FeONBr3 in Cc was studied in r²SCAN, where its net magnetization equals 0.0 Bohr magnetons per atom.
Within r²SCAN, orthorhombic RbAg$_{3}$O$_{2}$ in Cccm is found to have a net magnetization of 0.0 Bohr magnetons per atom.